PBE+D3(BJ) predicts that the neutral Se vacancy (site 3 of 4) in NbW3S4Se4 (P3m1) (supercell of 36 atoms) has an electronic density of states near the Fermi level (within about 0.4 eV) of 0.219 states/eV per atom.

DFT-r2SCAN predicts that Al incorporated on the Pb sublattice in Ag5Pb2O6 (P-31m) (25% Al doping) has an electronic density of states near the Fermi level (within about 0.4 eV) of 0.065 states/eV per atom.

SCAN predicts that a neutral Se vacancy (next to 3 Ge and 3 Se) in GeSb2Se4 (R-3m) (28-atom cell) has an electronic density of states near the Fermi level (within about 0.4 eV) of 0.341 states/eV per atom.

DFT (LDA) predicts that Ta4Nb2AsPC4 (Cm) has an electronic density of states near the Fermi level (within about 0.4 eV) of 0.515 states/eV per atom.

DFT-PBE predicts that Mo incorporated on the Fe sublattice in Fe2Ni (I4/mmm) (doped at 1 in 18, biaxially strained by -2% in the (001) plane) (remark: doubtful) has an electronic density of states near the Fermi level (within about 0.4 eV) of 0.842 states/eV per atom, a spin polarization near the Fermi level of -12.64 %, a net spin magnetic moment per cell of 43.78 Bohr magnetons and a largest atomic spin magnetic moment of 2.504 Bohr magnetons.

DFT-r2SCAN gives Ta incorporated on the Nb sublattice in Cr3Si-type Nb3Pt (1/24 substitution) (remark: doubtful) an electronic density of states near the Fermi level (within about 0.4 eV) of 0.978 states/eV per atom.

DFT (LDA) predicts that Li incorporated on the Pd sublattice (site 3 of 3) in Pd4Ni2Ge3 (Amm2) (25% Li doping) has an electronic density of states near the Fermi level (within about 0.4 eV) of 0.211 states/eV per atom.

DFT (LDA) gives CoNiSi4 (P4/mmm) an electronic density of states near the Fermi level (within about 0.4 eV) of 0.206 states/eV per atom.